ωB97X-D3(BJ) run on the gas-phase oxidative addition RhH(PF3)3 + H2O → RhH2(OH)(PF3)3 finished: Hirshfeld charge on the Rh in the first reactant = -0.06 e, O-H distance (reacting bond in the second reactant) = 0.96 Å, O-H Mayer bond order (reacting bond in the second reactant) = 1.00, Hirshfeld charge on the O in the second reactant = -0.33 e